RPBE predicts that V_O defect in the interface region of a-Al$_{2}$O$_{3}$ on a-SiO$_{2}$ (6.1 Å into the amorphous SiO2 from interface 1, total charge 0, reaction: among the atoms of Si-Si + a free H atom, a step that forms Si-H) (remark: one path at one site in one model; a more direct path may be much lower; may include a change elsewhere in the stack; not checked against measurements) has a relative energy of the transition state, referenced to the neutral site plus a free H atom of 0.17 eV. r2SCAN+rVV10//rev-vdW-DF2 gives the reaction AlH(CH3)2* → AlH(CH3)* + CH3* on Al/Ni-terminated NiAl(110) precovered with 3.0 (EtCp) per nm² (surface cell area 1.64 nm²) (remark: the same calculation in rev-vdW-DF2 missed its lab check on clean surfaces' barriers; the saddle has no imaginary mode on a rigid slab; the clean surface's cell may differ in width) a ΔΔE_TS (covered − clean, each vs. gas phase) of 0.68 eV. G0W0@ωB97X-D3(BJ)//ωB97X-D3(BJ) predicts that gaseous BHCl (name: chlorohydridoboron) (remark: not checked against measurements) has an ionisation energy of occupied level 7, counted from the highest, degenerate levels grouped of 17.8 eV and an ionisation energy of occupied level 8, counted from the highest, degenerate levels grouped of 26.5 eV. PBEsol gives $\mathrm{K_{i}}$ diffusion in 3C-SiC (F-43m, cubic) (path: the lowest for long-range travel, charge +1) (remark: a change of spin could lower the barrier; not checked against measurements) a lowest principal value of the elastic dipole difference, saddle point minus orientation-averaged ground state (positive = expansive) of -4.7 eV, a middle principal value of the elastic dipole difference between the transition state and the orientational average of the ground state, positive for expansion of 2.0 eV and a max. principal value of the migration dipole tensor, transition state minus orientational average of the ground state (> 0 for expansion) of 15.7 eV. PBEsol on r2SCAN+rVV10 geometries gives rutile TiO2 with 1 La for Ti and 1 V for Ti in 16 formula units (lowest arrangement found, stress-free, space group P1, the ideal rutile cell's axes a ≤ b) (remark: not checked against measurements; the rutile cell is partly reconstructed; the rutile cell can't hold a distortion that may lower it) an average BEC of La along a of 4.12 e, an average Born effective charge of La along the b axis of 4.19 e, a Born effective charge along c averaged over all La ions of 5.60 e, an average BEC of O along a of -2.86 e, an average Born effective charge of O along the b axis of -2.87 e and a Born effective charge along c averaged over all O ions of -3.52 e. HSE06 gives free-standing 2H-WSe$_{2}$ monolayer with an adsorbed Mn atom (remark: such sites, shapes and spins missed their lab check) a Δz of Mn above the outermost atomic plane (q = 0) of 2.77 angstrom and a Bader charge on Mn (q = 0) of 0.22 e. HSE06 ΔSCF on r2SCAN geometries predicts that a random atom in amorphous In-Ga-Zn oxide (In:Ga:Zn = 1:2:1) (defect-free) (remark: not checked against measurements; a learned potential made the glass) has a Ga 2p XPS binding-energy shift from the element's mean in the defect-free film (16-site average) of 0.11 eV, a Ga 2p BE shift vs. the defect-free film's Ga mean (lowest of 16 sites) of -0.34 eV, a Ga 2p core-level binding energy shift relative to the Ga average in the defect-free film (maximum over 16 sites) of 0.54 eV, a 1σ spread of the Ga 2p core-level binding-energy shift over 16 sites of 0.22 eV, a Ga 2p ⟨ΔE$_{b}$⟩ over the 11 sites with bonds to 4 O (zero at the mean Ga binding energy of the film without defects) of 0.13 eV and a Ga 2p ⟨ΔE$_{b}$⟩ over the 5 sites with bonds to 5 O (zero at the mean Ga binding energy of the film without defects) of 0.05 eV. ωB97X-D3(BJ) gives the silyl-transfer reaction RuF5 + SiHCl3 → Ru(SiCl3)F4 + HF in the gas phase an interatomic distance R(H-F) of the newly created bond in the second product of 0.93 angstrom and a MBO(H–F) for the new bond in the second product of 0.97.